Simulation summary

## monoclinic hafnium dioxide [P2_1/c, no. 14], carbon atom occupying an oxygen lattice site (C_{O}), O site in a shell of 3 Hf, mean radius 2.08 Å, charge states +4 and +3 with net moments of 0 μB and 1 μB respectively, the +3 state being metastable
HSE06 results
remark: it has rearranged away from the named sites
transition level above valence band (+4/+3): 2.94 eV
transition level below conduction band (+4/+3): 2.78 eV